Calculated properties

[vdW-DF] VAg (P4/nmm) (remark: doubtful: it includes the strain energy of another functional's geometry): E_f = 0.28 eV atom⁻¹
[LDA] Ba3Sr3As4P2 (P-62m) (remark: doubtful: it includes the strain energy of another functional's geometry): E_f = -1.17 eV atom⁻¹
[r2SCAN+SOC] Mo3TiV2C6 (P3m1): E_f = -0.33 eV atom⁻¹
[BEEF-vdW] MoGeAs (P3₂12): E_f = 0.12 eV atom⁻¹
[r2SCAN] In3GaAs4 (P-4m2): E_f = -0.39 eV atom⁻¹
[HSE06+D3(BJ)] TeSe₂ (R3̄m) (remark: doubtful: it includes the strain energy of another functional's geometry): E_f = 0.06 eV atom⁻¹
[PBEsol] InB₄P₃As₂ (Imm2): E_f = -0.05 eV atom⁻¹
[PBEsol] ZnAgCu₂ (P4/mmm): E_f = 0.00 eV atom⁻¹
[PBEsol] Ru₄FeMnV₂ (I4/mmm): E_f = -0.08 eV atom⁻¹
[PBEsol] HgAs4Sb4S (R3m): E_f = 0.12 eV atom⁻¹
[PET-MAD-S 1.6 (machine-learned potential)] LaNaTe₂ (R3m): E_f = -1.65 eV atom⁻¹
[PBEsol] AlCaSr (P4/nmm): E_f = -0.07 eV atom⁻¹
[PBEsol] KRbAu2 (P4/mmm): E_f = -0.11 eV atom⁻¹
[PBEsol] Mo₂WTaP₄ (Fmm2): E_f = -0.76 eV atom⁻¹
[SCAN] NbZrSrBaO₆ (F4̄3m): E_f = -3.35 eV atom⁻¹
[vdW-DF2] Mg₄Rb₂KCsSb₄ (I4mm): E_f = -0.64 eV atom⁻¹
[MS1] silicon diselenide (I4̄2d) (remark: doubtful: it includes the strain energy of another functional's geometry): E_f = -0.41 eV atom⁻¹ [measured: SiSe2 (phase not stated): formation enthalpy = -177.6 kJ/mol (single crystal, 298.15 K, fluorine combustion calorimetry)]
[MACE-MPA-0 (machine-learned potential)] Zn₄CsP₃ (P4/mmm): E_f = -0.31 eV atom⁻¹
[r2SCAN] CdPbBr6 (R-3): E_f = -0.80 eV atom⁻¹
[optB88-vdW] Ba2TiTaO6 (Fm-3m) (remark: doubtful: it includes the strain energy of another functional's geometry): E_f = -3.42 eV atom⁻¹
[PBEsol] Ca₅Te₃SSe (Cm): E_f = -1.82 eV atom⁻¹
[r2SCAN] Ti4Si3Ge (Cmmm): E_f = -0.51 eV atom⁻¹
[MACE-MPA-0+D3(BJ) (machine-learned potential)] calcium metagermanate (R3̄): E_f = -2.51 eV atom⁻¹ [measured: CaGeO3 (triclinic, P-1): formation enthalpy = -1285.3 kJ/mol, or -2.6642 eV/atom (298 K)]
[HSE06] ordered Ba₀.₇₅Sr₀.₂₅ (P6̄m2): E_f = 0.02 eV atom⁻¹